DFT results

Task: estimate the TASK result for Zr_Ta in 2H-TaS2 (1 in 8) (remark: doubtful: the cells may differ in a second way, such as a distortion that only some of them made, so their differences needn't come from the stated change).
Answer: N(E) within ~0.4 eV of EF 0.457 states/eV per atom

Task: estimate the DFT (PBEsol) result for Nb4WSi3 (space group I4/mcm).
Answer: N(E) within ~0.4 eV of EF 0.564 states/eV per atom

Q: What does HISS give for SrHfCu4Al2 (space group P-6m2)?
A: The N(E) within ~0.4 eV of EF is 0.349 states/eV per atom.

Task: estimate the HISS result for Sn substituting for Al (site 1 of 2) in Ba2Al3 (space group P-1) (1 in 18).
Answer: N(E) within ~0.4 eV of EF 0.454 states/eV per atom

Task: estimate the r2SCAN+rVV10 result for In substituting for Mg (next to 1 Ir and 8 Mg) in Mg6Ir (space group Cmcm) (1 in 36).
Answer: N(E) within ~0.4 eV of EF 0.416 states/eV per atom

Task: estimate the rVV10 result for neutral V_Se (site 5 of 5) in ordered Hf0.8Ti0.2Se2 (space group P-3m1, no. 164) (45-atom cell).
Answer: N(E) within ~0.4 eV of EF 0.343 states/eV per atom

Task: estimate the r2SCAN meta-GGA result for neutral V_Pt (next to 4 Pd and 8 Pt) in Pt6PdSn (space group P4/mmm, no. 123) (32-atom cell).
Answer: N(E) within ~0.4 eV of EF 0.965 states/eV per atom

Q: What does vdW-DF3-opt2 give for NbW2S3Te3 (space group Cm, no. 8)?
A: The N(E) within ~0.4 eV of EF is 0.362 states/eV per atom.

Q: What does r2SCAN+SOC give for neutral V_Zn (site 1 of 3) in Ba4Zn3Ge (space group Pmm2, no. 25) (32-atom cell)?
A: The N(E) within ~0.4 eV of EF is 0.870 states/eV per atom.

Task: estimate the DFT-LDA result for AgCu2BiSe4 (space group Fmm2, no. 42).
Answer: N(E) within ~0.4 eV of EF 0.583 states/eV per atom

Task: estimate the DFT (PBEsol) result for Ge6SiC (space group P1, no. 1).
Answer: N(E) within ~0.4 eV of EF 0.120 states/eV per atom

Task: estimate the r2SCAN meta-GGA result for Co substituting for Rh in Rh2Pt9Au (space group P4/mmm) (1 in 4).
Answer: N(E) within ~0.4 eV of EF 1.308 states/eV per atom, spin polarisation of the electronic states near the Fermi level -3.79 %, total magnetization of the cell 6.336 μB and largest atomic spin magnetic moment 2.340 μB